Calculated properties

compound & symmetry & theory & calculated electronic band gap [eV] \\
\hline
Ba2AuGaP & P21/m & HSE & 0.00 \\
RhPtCa$_2$O$_6$ & #12 & HSE & 1.57 \\
TlPdRb & #11 & HSE & 0.00 \\
EuLiBr$_4$ & #88 & HSE & 0.63 \\